compound  symmetry  method  remark  formation energy per atom [eV atom⁻¹]
KLiAgVTe4  I-4  PBEsol  -  -0.38
intermetallic Zr2ZnAl3  R-3m  LDA  doubtful: it includes the strain energy of another functional's geometry  -0.55
magnesium beryllium zinc selenide MgBeZnSe3  P3m1  MACE-MPA-0 (machine-learned potential)  -  -0.86
Sc2 Se2 Te1  R3m  rVV10  -  -1.47
CaLiP  P63/mmc  PBEsol  -  -1.04
SnSi5C6  P3m1  r²SCAN  -  -0.08
SrSnSSe  Pmm2  PBEsol  -  -1.28
intermetallic BaMgGa3  I-4m2  OFR2  -  -0.44
Pt2 Se3 Te3 Zr1  P3m1  PET-OMat-S (machine-learned potential)  doubtful: it includes the strain energy of another functional's geometry  -0.55
intermetallic SrAl2  P6/mmm  LDA  -  -0.29
Re2S3Se  Pm  LDA  -  -0.47
intermetallic Fe6Co4NiPd  C2/m  HSE06  doubtful: it relaxed to a cell whose proportions differ from the given one's by over 8%  -0.35